With DFT-r2SCAN, we obtain for rhombohedral bismuth ferrite(01-12) in R3c a surface energy of 0.69 J/m². With DFT-r2SCAN, we obtain for Hf3Ag4Ga4 in Immm a formation energy per atom of -0.18 eV/atom.